Calculated properties

BiSbSeTe2 (space group R3m, No. 160), freestanding sheet, 3 layers
functional: HSE06@PBE
theoretical minimum direct energy gap: 0.503 eV

Li2SnN2 (space group P-3m1), (11-20) surface, 4.9 Å film
functional: HSE06
theoretical minimum direct energy gap: 1.490 eV

wurtzite CdS (space group P63mc, No. 186)
functional: HSE06@PBE
theoretical minimum direct energy gap: 1.982 eV
lab value: band gap = 2.42 eV (hexagonal)

SnGe4Se2Te3 (space group Cm)
functional: HSE06@PBE
theoretical minimum direct energy gap: 0.298 eV

AlNO4 (space group I-4, No. 82)
functional: GGA-PBEsol
theoretical minimum direct energy gap: 6.163 eV

MgSnO3(001) slab (space group C2/m, No. 12), 6.0 Å film
functional: GGA-PBE
theoretical minimum direct energy gap: 1.947 eV

ordered Mg0.5Cd0.5Se(110) slab (space group I-42d, No. 122), 10.6 Å film
functional: r²SCAN
theoretical minimum direct energy gap: 2.485 eV

β-NaFeO2-type ZnGeN2(100) slab, 5.5 Å film
functional: GGA-PBE
theoretical minimum direct energy gap: 1.472 eV
lab value: bulk ZnGeN2 (Pna21): band gap = 3.3 eV (approximate value)